Calculated properties

- polar orthorhombic HfO2, sulfur interstitial migration, q = -2: DFT-r2SCAN migration energy (Em) parallel to [0 0 1] 1.16 eV, upper bound on the migration barrier in the (0 1 0) plane 1.42 eV, migration barrier ΔEm in all three dimensions (upper limit) 2.47 eV
- corundum Al2O3, ruthenium interstitial migration, q = +1, unpaired electrons: 1: DFT-HSE06 migration energy in the (0 0 1) plane 2.85 eV
- rutile TiO2, diffusion of the La_Ti-Vac_Ti complex, q = -5: DFT-HSE06 (remark: The guest and the vacancy have formal charges of one sign, so they may repel, and be kept together only by the definition) ΔEm for 3D migration 1.94 eV
- 4H-SiC, oxygen interstitial migration, q = 0: DFT-HSE06 (remark: this method missed its lab check) diffusion barrier in the (0 0 1) plane 3.16 eV
- Ga2O3, Ti migration by the vacancy mechanism, β-phase, on Ga's site, paired with a vacancy of Ga, charge -2: RPA+ on r2SCAN's orbitals (remark: this method missed its lab check) energy barrier to migration along [0 1 0] 2.54 eV
- hexagonal BN, nickel interstitial migration, q = 0: CCSD(T) embedded in RPA+ (remark: In this method r2SCAN's two structures are level within 0.03 eV, so they probably aren't its own minimum and saddle, and its own barrier may be higher; It builds on RPA+ on HSE06's orbitals, in which r2SCAN's saddle lies below its minimum, so those structures may not suit this method either; this method missed its lab check) diffusion barrier in the (0 0 1) plane 0.03 eV
- zinc-blende ZnS, palladium interstitial migration, q = 0: DFT-HSE06 (remark: this method missed its lab check) ΔEm for three-dimensional migration 0.44 eV
- Si, lanthanum interstitial migration, q = +3: DFT-HSE06 (remark: At the highest saddle the closed shell isn't the lowest electronic state; If the spin changes on the way, to 2 unpaired electrons, the barrier in r2SCAN could be as low as 0.94 eV; If the spin changes on the way, to 2 unpaired electrons, the barrier in HSE06 could be as low as 1.17 eV) ΔEm for three-dimensional migration 1.28 eV
- GaP, Hf migration by the interstitial mechanism, zinc-blende, charge +4: RPA+ on r2SCAN's orbitals ΔEm for three-dimensional migration 2.40 eV
- ZnTe, diffusion of the Ca_Zn-Vac_Zn complex, q = -2: DFT-HSE06 ΔEm for 3D migration 1.56 eV, highest saddle-point energy for solute jumps 0.30 eV
- cuprite Cu2O, tin interstitial migration, q = +2: DFT-r2SCAN ΔEm for 3D migration 0.50 eV
- GaN, silver interstitial migration, q = +1: RPA+ on r2SCAN's orbitals (remark: this method missed its lab check) diffusion barrier in the (0 0 1) plane 0.26 eV
- rutile SnO2, silver interstitial migration, q = +1: DFT-r2SCAN migration energy (Em) parallel to [0 0 1] 0.12 eV, migration barrier ΔEm in all three dimensions (upper limit) 1.60 eV
- AlN, zirconium interstitial migration, q = +4: DFT-r2SCAN (remark: In r2SCAN a form with the displaced host atom further from the guest, or the host further rearranged, lies up to 0.6 eV below the lowest compact form) migration energy in the (0 0 1) plane 1.83 eV, migration barrier ΔEm in all three dimensions (upper limit) 2.18 eV
- InGaAs2 [P-4m2], Sn migration by the interstitial mechanism, ordered zinc-blende, charge +2: DFT-r2SCAN (remark: In r2SCAN a form with the displaced host atom further from the guest, or the host further rearranged, lies up to 0.1 eV below the lowest compact form) migration energy in the (0 0 1) plane 0.89 eV, migration barrier ΔEm in all three dimensions (upper limit) 0.95 eV
- diamond-cubic C, diffusion of the As_C-Vac_C complex, q = -1: RPA+ on HSE06's orbitals (remark: r2SCAN's barrier changed by -0.77 eV from the smaller supercell to the larger, so it may not be converged in the cell's size; r2SCAN's value in the smaller cell, where this and the later corrections are taken, differs from the larger cell's by 0.47 eV; HSE06's own value at that k-point differs by 0.67 eV from that with the cell's usual sampling, so the defect's levels disperse or its state differs; The program warned of gap_may_close; this method missed its lab check) ΔEm for three-dimensional migration 8.64 eV